When BiSbO3 (space group Pnma) is calculated with r²SCAN+rVV10, the calculated density is 7.37 g/cm^3 and the crystal binding energy relative to isolated atoms is 4.18 eV per atom.
When LiTiW3Si8N16 (space group R3m) is calculated with r2SCAN, the E_f is -1.1 eV per atom.